Computed values

Q: What does G0W0 from r²SCAN give for tetragonal barium titanate (at the r2SCAN geometry)?
A: The calculated band gap is 3.34 eV.
Experiment gives BaTiO3 (P4mm) a band gap of 3.3 eV (tetragonal).

Task: estimate the hybrid DFT (HSE06) result for Al on Ge's site next to P on Ge's site in alpha-quartz GeO2 (P3121) (remark: the host may rearrange around Al_Ge–P_Ge(-2); Al_Ge–P_Ge(-2) may not be converged; at or just beyond a band edge in HSE06).
Answer: (0/2-) defect level above the top of the valence band 5.79 eV and (0/2-) defect level below the bottom of the conduction band -0.24 eV